Calculated properties

Within r²SCAN, cubic CdPtY4 (space group #216) is found to have a density of 6.83 g/cm³, an energy above competing phases of -13 meV/atom, a cohesive energy of 4.53 eV/atom and a states at Fermi level of 0.85 per eV per atom.
tetragonal Os4MnTaTi2 (space group #139) was studied in r²SCAN, where its density equals 15.39 g/cm³, its energy above competing phases equals -1 meV/atom, its cohesive energy equals 7.18 eV/atom and its states at Fermi level equals 0.23 per eV per atom.
Within r²SCAN, cubic Al2AuLi (space group #225) is found to have a density of 7.19 g/cm³, a cohesive energy of 3.43 eV/atom and a states at Fermi level of 0.17 per eV per atom.
Within r²SCAN, Sr2OsH6 (space group Fm-3m) is found to have a density of 5.58 g/cm³ and a cohesive energy of 3.55 eV/atom.
Within r²SCAN, orthorhombic Ga3Au7Ni2 (space group #47) is found to have a density of 14.90 g/cm³, an energy above competing phases of 42 meV/atom, a cohesive energy of 3.62 eV/atom and a states at Fermi level of 0.35 per eV per atom.
Within r²SCAN+rVV10, triclinic Hf2CrMn2N5 (space group #1) is found to have a density of 9.08 g/cm³, an energy above competing phases of 27 meV/atom and a cohesive energy of 6.08 eV/atom.
monoclinic MgNaK3TeO6 (space group #5) was studied in r²SCAN, where its density equals 3.95 g/cm³ and its cohesive energy equals 3.89 eV/atom.
Ti3CdC2 (space group P63/mmc) was studied in r²SCAN, where its density equals 5.81 g/cm³, its cohesive energy equals 5.84 eV/atom and its states at Fermi level equals 0.34 per eV per atom.
cubic AlWFe2 (space group #225) was studied in r²SCAN, where its density equals 10.50 g/cm³, its energy above competing phases equals 64 meV/atom, its cohesive energy equals 5.33 eV/atom and its states at Fermi level equals 0.36 per eV per atom.
Within r²SCANh, hexagonal RhLaTe (space group #186) is found to have a density of 8.39 g/cm³.
Within r²SCAN, orthorhombic Sn2NiAc (space group #63) is found to have a density of 8.71 g/cm³, a cohesive energy of 4.34 eV/atom and a states at Fermi level of 0.452 per eV per atom.
trigonal ScAgS2 (space group #156) was studied in r²SCAN, where its density equals 4.21 g/cm³, its energy above competing phases equals 23 meV/atom and its cohesive energy equals 4.61 eV/atom.
Within r²SCAN, tetragonal SnCu4S5 (space group #82) is found to have a density of 4.71 g/cm³, an energy above competing phases of 0 meV/atom, a cohesive energy of 3.77 eV/atom and a states at Fermi level of 0.52 per eV per atom.
Within r²SCAN, orthorhombic In2Pd3 (space group #62) is found to have a density of 10.01 g/cm³, an energy above competing phases of 28 meV/atom, a cohesive energy of 3.98 eV/atom and a states at Fermi level of 0.32 per eV per atom.
Within r²SCAN, rhombohedral MgCsH3 (space group #166) is found to have a density of 3.29 g/cm³, an energy above competing phases of 13 meV/atom and a cohesive energy of 2.20 eV/atom.
Within r²SCAN+D4, triclinic S2O3F4 (space group #1) is found to have a density of 2.53 g/cm³ and an energy above competing phases of 111 meV/atom.